Task: estimate the PBEsol result for the band of the rock of CH3 bonded to Si (mixed with the bend of NH bonded to two Si; the 3rd highest in wavenumber of 3 such; one mode per cell) at the reacting site after the step N-H* + SiMe3Cl → N-SiMe3* + HCl on β-Si₃N₄(0001) with surface densities of 6.0 nm⁻² for NH₂ and 6.0 nm⁻² for NH (1.5 nm² surface cell) (remark: not checked against measurements; the product may have lower forms; less sure, as it couples to atoms that were held; rough, from few k-points).
Answer: per-cell infrared absorption intensity summed over x and y in the surface plane 1.6 km/mol

Task: estimate the PBEsol on HSE06 geometries result for a tin–tin defect pair (Sn_{Hf}–Sn_{Hf}) in monoclinic hafnium oxide (P2₁/c) (charge +1, spin 1/2, about C1 symmetry, nucleus: O with 3 Hf at 2.04 to 2.19 Å, 2.65 Å from the atom with the most spin).
Answer: isotropic hyperfine interaction with the oxygen-17 nucleus -8.20 MHz, anisotropic ¹⁷O hyperfine coupling constant b (A∥ = a + 2b) -15.7 MHz, C_Q(¹⁷O) -1.67 MHz and spin density integrated over the atom's Voronoi cell 0.102 electrons

Task: estimate the r2SCAN (VASP) result for an interstitial Li atom at the (4,4) 4SSF on (0001) in silicon carbide (SiC) (P6₃mc) (4H polytype, Zhdanov symbol read towards the Si-terminated face, charge state q = +1).
Answer: net Bader charge of Li on the most stable site near the fault center 0.8 e and nearest-neighbour Li-C distance at the most stable site near the middle of the fault 1.891 Å

Task: estimate the PBEsol ΔSCF on r2SCAN+rVV10 geometries result for a C atom (in C5HF6O2; bonded to O and 2 C; one of 2 alike) of reacted hexafluoroacetylacetone (enol) (split into C5HF6O2 (on Sn) and H (on O)) on bare r-SnO₂(110) (rutile phase) (surface concentration Γ = 0.78 nm⁻²) (remark: not checked against measurements; other products may be lower; less sure, as electrons probably drifted into a level that the hole pulls down).
Answer: core-level C 1s binding-energy shift (relative to C bonded to O and 2 C in gaseous Hhfac, a mean over 2 such atoms) -1.21 eV

Q: What does r2SCAN on HSE06 geometries give for S on O's site next to interstitial H in α-quartz SiO2 (P3221) (charge 0, spin 1/2, about C1 symmetry, nucleus: O with 2 Si at 1.61 Å, 2.57 Å from the atom with the most spin) (remark: this charge is never the stable one)?
A: The C_Q(¹⁷O) is -5.31 MHz and the spin density integrated over the atom's Voronoi cell is 0.018 electrons.

Task: estimate the DD-PBE0 on HSE06 geometries result for a beryllium–beryllium defect pair (Be_{B}–Be_{B}) in h-boron nitride (at the measured lattice, charge +1, spin 3/2, about C1 symmetry, nucleus: N with 2 B at 1.45 Å and 1 Be at 1.66 Å, 2.68 Å from the atom with the most spin).
Answer: ¹⁴N Fermi contact hyperfine constant 7.67 MHz, nitrogen-14 anisotropic hyperfine parameter (A∥ − a)/2 7.80 MHz, ¹⁴N quadrupole coupling constant e²qQ/h 3.56 MHz and spin density integrated over the atom's Voronoi cell 0.494 electrons

Task: estimate the PBEsol result for titanium aluminide (TiAl) (P4/mmm) (L10 ordering).
Answer: lattice parameter a 3.955 Å and length of lattice vector c 4.040 Å

Q: What does HSE06 give for Cr on Al's site in Al7BN8 (Cm) (an ordered alloy, on the 4b site with 4 N neighbours at a mean 1.90 Å) (remark: less sure for a partly filled d or f shell; the host's gap may be too narrow; this method missed its lab check)?
A: The (2+/+) CTL above the VBM is 0.76 eV, the (2+/+) CTL below the CBM is 4.29 eV, the (+/0) CTL above the VBM is 2.40 eV, the (+/0) CTL below the CBM is 2.64 eV, the (0/−) CTL above the VBM is 3.36 eV and the (0/−) CTL below the CBM is 1.69 eV.

Q: What does transition-state theory on r2SCAN+rVV10 give for a lone W adatom on two epitaxial Pt monolayers strained to the in-plane lattice of the underlying Ir(111) (remark: not checked against measurements; the added element's arrangement is assumed; only a scale, as the barrier is under 3 kT)?
A: The rate constant k_hop(400 °C) per path, easiest direction is 2.3e+11 s⁻¹.

Q: What does RPBE ΔSCF on r2SCAN+rVV10 geometries give for a surface Cu atom (bonded to 8 Cu, and to 2 C of the adsorbate; 0.2 Å above the adsorbate-free surface's top heavy atom) beside intact adsorbed hexafluoroacetylacetone (enol) on bare Cu(100) (coverage 0.99 per nm²) (remark: its lab check passed, but had no case like this)?
A: The Cu 2p3/2 core-level binding energy (CLBE, Fermi-level reference, aligned to one measured peak) is 932.70 eV and the Cu 2p3/2 core-level shift with respect to the substrate line is -0.11 eV.

Q: What does r2SCAN+rVV10 on rev-vdW-DF2 geometries give for an ordered monolayer of the thiol C4H10S (R-SH → RS* + H*, R = butyl, H* on a surface anion) on bare tetragonal SrTiO3(001), SrO-ended (3-molecule cell, 4.95 molecules/nm²) (remark: this kind of calculation missed its lab check; such changes were mostly too negative; protons moved, so the layer isn't quite the equation's product)?
A: The coating-induced vacuum level shift without band bending is 2.07 eV.

Task: estimate the HSE06 result for an iridium atom occupying a gallium lattice site in wurtzite gallium nitride (charge 0, spin 1, about Cs symmetry, nucleus: Ga with 4 N at 1.93 to 1.95 Å, 3.15 Å from the atom with the most spin, mean of 2 alike) (remark: the isotropic part lacks core polarization).
Answer: ⁶⁹Ga principal hyperfine coupling constant (smallest in magnitude) 5.57 MHz, gallium-69 hyperfine parameter along the principal axis of second-strongest coupling 8.19 MHz and gallium-69 hyperfine parameter along the principal axis of strongest coupling 9.50 MHz

Task: estimate the TASK on r2SCAN geometries result for InGaZnO4 (R3m) with Sn on 4% of the Zn sites (4.9×10²⁰ cm⁻³) (crystal with Ga and Zn in separate layers, periodic array of neutral dopants, at the undoped r2SCAN lattice, no spin-orbit coupling) (remark: not checked against measurements).
Answer: E_F − E_C (undoped host with the same number of electrons in jellium) 1.061 eV

Task: estimate the r2SCAN+rVV10 on rescaled rev-vdW-DF2 geometries result for one hydrogen atom incorporated on the cobalt sublattice of CoSi at 0.9 Å below the Co/Si-terminated (100) face (H off-centre in the vacancy, vacancy formation energy included) (remark: the same calculation in rev-vdW-DF2 missed its lab check on pure metals; the slab may have a lower magnetic state; the clean slab may be magnetic).
Answer: substitutional formation energy of H on the Co site relative to ½ H₂(g) and ferromagnetic bulk Co 0.85 eV

Q: What does PBEsol give for the band of the O-H stretch of weakly hydrogen-bonded OH bonded to two Zn (one mode per cell) at the reacting site before the step O-SiH3* + H2O → O-SiH2(OH)* + H2 (earlier: SiH3(NiPr2) binds at O-H and loses NiPr2 as HNiPr2) on amorphous InGaZnO4 with 6.9 OH per nm² (1.2 nm² cell) (remark: one small patch, and a learned potential made the glass)?
A: The ⟨d⟩ of the stretching bonds is 0.985 Å.

Q: What does DD-RSH-CAM give for a manganese atom occupying an aluminum lattice site in ordered AlSb₀.₁₂₅As₀.₈₇₅ (F4̄3m) (ordered alloy, 16e, local environment 3As+1Sb, average bond 2.49 Å) (remark: this method missed its lab check on levels)?
A: The zero-phonon line (ZPL) for electron capture at q = 0 is 1.17 eV, the lattice reorganization energy λ (e⁻ capture, initial q = 0) is 0.14 eV, the mean phonon energy of the q → q − 1 electron-capture transition with q = 0 is 35 meV, the HR factor S, lower limit (e⁻ capture, charge state 0) is 4.1, the classical electron capture barrier for charge state 0 is 1.85 eV and the emission maximum assuming radiative electron capture by a center of charge 0 is 1.02 eV.